Simulation summary

* Ac3KGeTe3 (I4_132): r²SCAN+rVV10 volumetric mass density 6.43 g cm⁻³, formation energy ΔE_cp relative to the most competing phases 11 meV per atom, cohesive energy of the solid 4.59 eV/atom